Simulation summary

orthorhombic MnScGaS4 (space group Pnma); r²SCAN; mean Bader basin volume (Mn) 11.5 Å³; mean Bader basin volume (Sc) 10.4 Å³; mean Bader basin volume (Ga) 12.4 Å³; mean Bader basin volume (S) 27.5 Å³
monoclinic ordered La3PTe1.5S0.5 (space group C2/m); r2SCAN+rVV10; mean Bader basin volume (La) 23.6 Å³; mean Bader basin volume (P) 32.6 Å³; mean Bader basin volume (Te) 41.6 Å³; mean Bader basin volume (S) 29.6 Å³
stannite copper iron tin sulphide; r²SCAN; mean Bader basin volume (Cu) 13.8 Å³; mean Bader basin volume (Fe) 13.1 Å³; mean Bader basin volume (Sn) 18.9 Å³; mean Bader basin volume (S) 24.5 Å³
monoclinic ordered MnI1.5Cl0.5 (space group C2/m); r2SCAN+U+rVV10; mean Bader basin volume (Mn) 13.0 Å³; mean Bader basin volume (I) 44.1 Å³; mean Bader basin volume (Cl) 31.3 Å³
cubic ordered Cs0.25Li0.75CaBr3 (space group Im-3); r2SCAN+rVV10; mean Bader basin volume (Cs) 36.9 Å³; mean Bader basin volume (Li) 4.7 Å³; mean Bader basin volume (Ca) 13.6 Å³; mean Bader basin volume (Br) 41.2 Å³
VRh6Ga (space group P4/mmm); r²SCAN; mean Bader basin volume (V) 8.9 Å³; mean Bader basin volume (Rh) 14.8 Å³; mean Bader basin volume (Ga) 11.0 Å³
Hf2Mn5B4 (space group Fmmm); r²SCAN; mean Bader basin volume (Hf) 12.9 Å³; mean Bader basin volume (Mn) 11.4 Å³; mean Bader basin volume (B) 10.3 Å³
hexagonal Mn2Au3Al3 (space group P6_3/mcm); r²SCAN; mean Bader basin volume (Mn) 11.6 Å³; mean Bader basin volume (Au) 29.8 Å³; mean Bader basin volume (Al) 8.4 Å³
triclinic Sr2MgZn2Sn2(PO4)4 (space group P1); r²SCAN; mean Bader basin volume (Sr) 17.7 Å³; mean Bader basin volume (Mg) 5.2 Å³; mean Bader basin volume (Zn) 16.1 Å³; mean Bader basin volume (Sn) 22.3 Å³; mean Bader basin volume (P) 2.8 Å³; mean Bader basin volume (O) 16.3 Å³
trigonal CsYCdI6 (space group P312); r2SCAN+rVV10; mean Bader basin volume (Cs) 40.9 Å³; mean Bader basin volume (Y) 15.9 Å³; mean Bader basin volume (Cd) 18.7 Å³; mean Bader basin volume (I) 52.8 Å³
tetragonal CaLa2Pd3 (space group P4/mmm); r²SCAN; mean Bader basin volume (Ca) 14.4 Å³; mean Bader basin volume (La) 21.8 Å³; mean Bader basin volume (Pd) 28.3 Å³
orthorhombic RaCuAmS3 (space group Cmcm); r²SCAN; mean Bader basin volume (Ra) 30.1 Å³; mean Bader basin volume (Cu) 13.5 Å³; mean Bader basin volume (Am) 19.8 Å³; mean Bader basin volume (S) 28.5 Å³
monoclinic Ca3AsP (space group C2/c); r2SCAN+rVV10; mean Bader basin volume (Ca) 16.1 Å³; mean Bader basin volume (As) 49.5 Å³; mean Bader basin volume (P) 46.2 Å³
V2NiRh (space group I4/mmm); r²SCAN; mean Bader basin volume (V) 10.0 Å³; mean Bader basin volume (Ni) 12.8 Å³; mean Bader basin volume (Rh) 17.2 Å³
rhombohedral LaPt2In (space group R-3m); r²SCAN; mean Bader basin volume (La) 21.1 Å³; mean Bader basin volume (Pt) 25.2 Å³; mean Bader basin volume (In) 18.2 Å³
orthorhombic BaZnInGa2 (space group Imm2); r²SCAN; mean Bader basin volume (Ba) 26.9 Å³; mean Bader basin volume (Zn) 20.1 Å³; mean Bader basin volume (In) 25.4 Å³; mean Bader basin volume (Ga) 23.3 Å³